MoSTe (space group R3m) was studied in optB88-vdW, where its lowest q = 0 optical phonon frequency ν_opt (minus sign if imaginary) equals 155.4 cm⁻¹.
Within PET-OMat-S (machine-learned potential), Ga3Al3As5P (space group P3m1) is found to have a lowest q = 0 optical phonon frequency ν_opt (minus sign if imaginary) of 41.50 cm⁻¹.
Within MACE-MPA-0 (machine-learned potential), Ta2MoSi6 (space group I4/mmm) is found to have a lowest q = 0 optical phonon frequency ν_opt (minus sign if imaginary) of 92.91 cm⁻¹.
Within GFN1-xTB (tight binding), GeSi3 (space group P3m1) (+2% biaxial strain in the (10-10) plane) is found to have a lowest q = 0 optical phonon frequency ν_opt (minus sign if imaginary) of 81.71 cm⁻¹.